Computed values

ordered In0.5Ga0.5Se (No. 160), lead-on-indium substitution, 1 in 7 by DFT (LDA) (remark: doubtful) → net spin moment of the cell 0.440 μB, largest spin moment on one atom 0.121 μB
ordered Sc0.5In0.5N (No. 166), neutral nitrogen vacancy defect, 28-atom cell by PBE+rVV10L (remark: doubtful) → net spin moment of the cell 0.331 μB, largest spin moment on one atom 0.031 μB